crystal, space group, system, theory, remark, result
Sc7Te, "Cmcm, #63", "Se-on-Te substitution, 1/4 substitution", PET-OMat-S (machine-learned potential), -, substitution energy -0.7 eV
TiMnRh2, "P4/mmm, #123", "neutral Rh antisite on the Mn site, 32-atom supercell, referenced to the pure elements", r2SCAN+rVV10, doubtful: it includes the strain energy of another functional's geometry, defect formation energy 1.7 eV
D024 TiPd3, P63/mmc, "Nb substituting for Ti (site 1 of 2), 1 in 12", GGA-PBEsol, -, substitution energy 1.0 eV
(11-20) NbMoRuC surface, "P-6m2, #187", 7.5-Å-thick slab, r²SCAN, -, surface energy 2.7 J/m²
VMn2Se3, "Pm, #6", -, HSE, -, calculated widest gap near the Fermi level 0.615 eV; calculated gap between filled and empty levels 0.615 eV; largest spin moment on one atom 4.156 μB
BiSbSe2Te, P21/m, "sheet, 2 layers", HISS+SOC, -, electron affinity 5.2 eV
Au4AgSn, "C2/m, #12", -, r²SCAN, -, density of states within about 0.4 eV of the Fermi level 0.264 states/eV per atom
Au3Cu13, "Amm2, #38", "neutral missing Au atom (next to 1 Au and 11 Cu), supercell size: 32 atoms", GGA-PBEsol, -, density of states within about 0.4 eV of the Fermi level 0.311 states/eV per atom
Sc4Co5RhSn4, "Pm, #6", -, r²SCAN, -, mean distance from Rh to its 11 nearest neighbours 2.805 Å; mean distance from Co to its 11 nearest neighbours 2.763 Å
double perovskite Cs2NaBiF6, -, -, HSE, -, calculated widest gap near the Fermi level 6.475 eV; calculated gap between filled and empty levels 6.475 eV
V5WRu4, "P4/mmm, #123", -, r²SCAN, -, calculated band gap 0.0 eV
CaCoPdGe2, "I-4m2, #119", "neutral missing Ge atom, supercell size: 25 atoms", r2SCAN+rVV10, -, density of states within about 0.4 eV of the Fermi level 0.505 states/eV per atom; spin polarisation near the Fermi level -6.14 %; net spin moment of the cell 6.141 μB; largest spin moment on one atom 1.631 μB
ordered Ga2Te2.5Se0.5, "P1, #1", -, PET-OMat-S+D3(BJ) (machine-learned potential), -, volume 30 Å³ per atom
AsSe2, -, two-dimensional crystal, mBEEF, -, calculated widest gap near the Fermi level 1.257 eV; calculated gap between filled and empty levels 1.257 eV
Hf2Co2Au, P4/mbm, -, PET-OMat-S (machine-learned potential), -, shear modulus (Hill average) 52.03 GPa; Young's modulus (Hill average) 140.7 GPa; elastic constant C11 219.3 GPa; elastic constant C12 124.1 GPa; elastic constant C13 137.6 GPa; elastic constant C33 192.7 GPa
(101) CaTaIr surface, "P4/nmm, #129", 15.0-Å-thick slab, optPBE-vdW, -, density of states within about 0.2 eV of the Fermi level 0.839 states/eV per atom
Y3N2, "R-3m, #166", "neutral N interstitial, supercell size: 35 atoms", HSE12s, -, density of states within about 0.4 eV of the Fermi level 0.433 states/eV per atom
Ni3Cu4, "I4/mmm, #139", "neutral missing Cu atom (site 2 of 2), supercell size: 35 atoms", r2SCAN+rVV10, -, density of states within about 0.4 eV of the Fermi level 0.806 states/eV per atom; largest spin moment on one atom 0.693 μB
(010) Ag3BrI2 surface, "Imm2, #44", 20.2-Å-thick slab, r²SCAN, -, electron affinity 4.2 eV
AgSnZnMnSe4, "C2, #5", -, HSE, -, density of states within about 0.4 eV of the Fermi level 0.132 states/eV per atom; spin polarisation near the Fermi level -75.29 %; largest spin moment on one atom 4.500 μB
ordered Hf0.2Zr0.4Ti0.4N, "Immm, #71", -, HSE, -, calculated band gap 0.0 eV
MgYRh, "P31m, #157", "Zr-on-Y substitution, 1/9 substitution", optB86b-vdW, doubtful: it includes the strain energy of another functional's geometry, substitution energy 0.6 eV
Cu2ZnSiSe3Te, "Cm, #8", -, HSE12s, -, calculated widest gap near the Fermi level 1.512 eV; calculated gap between filled and empty levels 1.512 eV
YSc3Cu4, P4/mmm, -, optPBE-vdW, "doubtful: the average over energy may be far from the value at the Fermi level itself, and can even change the other way", density of states within about 0.4 eV of the Fermi level 0.843 states/eV per atom
Ba2HfTaO6, "Fm-3m, #225", "Rb-on-Ba substitution, 1/8 substitution", r²SCAN, -, lattice constant a 8.256 Å; mean distance from the doped site to its 12 nearest neighbours 2.963 Å; change in volume per atom -0.392 %
Cu2C2N2SeS, Pm, -, GGA-PBEsol, doubtful, mean electron mass 1.71 electron masses
AgZnInSe3, "Cm, #8", "Hg-on-In substitution, 1/6 substitution", r2SCAN+rVV10, -, substitution energy 1.6 eV
Pb2Cd5Te7, "P1, #1", "neutral missing Te atom (site 7 of 7), supercell size: 28 atoms", DFT-LDA, -, calculated widest gap near the Fermi level 0.954 eV; calculated gap between filled and empty levels 0.954 eV
beta-KP2SbSe6, "P2_1, #4", -, PBE0, -, calculated widest gap near the Fermi level 3.305 eV; calculated gap between filled and empty levels 3.305 eV
(10-10) C14 HfFe2 surface, -, 4.2-Å-thick slab, r²SCAN, -, work function 3.7 eV
Fe4Pt5, "I4/mmm, #139", -, r2SCAN+rVV10, -, density of states within about 0.2 eV of the Fermi level 0.784 states/eV per atom; spin polarisation near the Fermi level -55.76 %; largest spin moment on one atom 3.345 μB
GaAlInN3, Cc, -, r²SCAN, -, mean electron mass 0.19 electron masses